Task: estimate the r2SCAN+rVV10 with HSE06 band edges result for R-3m Bi3Se4(0001) on F-43m SiGe(110) (remark: this method failed a lab check: a barrier's change between two metals on one substrate).
Answer: Schottky barrier height for electrons 0.80 eV and Schottky barrier height for holes 0.20 eV

Task: estimate the r²SCAN result for Mo in place of Ni at the interface of NiSi2(111) on Si(111), type B (1.95×10¹⁴ per cm²) (remark: another sort of site lies lower; a nearly equal site gives another shift; a lone dopant may differ; an idealized interface; this method failed its lab check).
Answer: electron Schottky barrier height 0.20 eV and p-type SBH 0.58 eV

Q: What does r²SCAN give for crystalline NiRe deposited on amorphous ZrO2, interfacial oxygen 7 nm⁻² (remark: a learned potential made the glass; this method failed its lab check)?
A: The effective metal work function is 4.816 eV.

Q: What does r2SCAN+rVV10 with HSE06 band edges give for a cubic Cu3NbSe4 (100)/cubic C (100) heterostructure?
A: The valence-band edge of the film above that of the substrate is 0.45 eV and the conduction-band edge of the film above that of the substrate is -2.71 eV.

Q: What does HSE06 + spin-orbit coupling give for a Hg0.5625Cd0.375Mg0.0625S/Zn0.6875Mg0.3125S0.875Se0.125 heterostructure on a (001) GaAs substrate?
A: The conduction-band edge of the second layer above that of the first layer is 1.624 eV, the valence-band edge of the first layer above that of the second layer is 0.498 eV, the calculated energy gap of the first layer is 1.089 eV and the calculated energy gap of the second layer is 3.211 eV.

Q: What does r²SCAN give for ErSi on AlAs(001)?
A: The interfacial energy σ is -0.34 J/m^2.

Task: estimate the r2SCAN with HSE06 band edges result for crystalline VWN2 deposited on amorphous ZrO2 (remark: a learned potential made the glass; doubtful).
Answer: Schottky barrier height for holes 4.177 eV

Q: What does r2SCAN with HSE06 band edges give for Rh2Si on GaSb(110) (remark: this method failed a lab check: a barrier's change between two contacts on one III–V crystal; this method failed a lab check: a barrier's change between two nitrides or other such compounds on Si or Ge)?
A: The Schottky barrier height for electrons is 0.26 eV and the Schottky barrier height for holes is 0.27 eV.

Q: What does r2SCAN+rVV10 give for the cubic TmTl (100)/cubic Cu3VSe4 (100) interface (remark: this method failed a lab check: work of separation)?
A: The work per unit area to separate the interface into two free surfaces is 2.33 J/m^2.

Q: What does r2SCAN+rVV10 give for Im-3m Mo(110) on Fddd RuAl2(001) (remark: this method failed a lab check: work of separation)?
A: The work per unit area to separate the interface into two free surfaces is 4.38 J/m^2.

Q: What does r2SCAN+rVV10 with HSE06 band edges give for an orthorhombic BaTiO3 (010)/orthorhombic PbZrO3 (001) heterostructure?
A: The valence-band edge of the film above that of the substrate is -1.93 eV and the conduction-band edge of the film above that of the substrate is -1.95 eV.

Q: What does r²SCAN give for C_Si at the Pt2Si(001)/Si(001) interface (1.69×10¹⁴/cm²) (remark: another sort of site lies lower; the contact is strongly strained; a lone dopant may differ; an idealized interface; this method failed its lab check)?
A: The total energy with the impurity replacing Si in the interior of Si minus that with it at the main interface site is 0.35 eV, the substitutional impurity energy in the seventh atomic plane of silicon, referenced to the principal interface site is 0.23 eV, the E(Si site, 3rd atomic layer of Si) − E(main interface site) is 0.00 eV, the energy at the substitutional site in the second Si atomic layer relative to the main interface site is 0.37 eV, the energy difference ΔE for Si-site substitution in the first Si atomic layer, measured from the main interface site is 0.35 eV and the energy change on moving the impurity from the main interface site to the Pt site in the bulk of Pt2Si is 2.66 eV.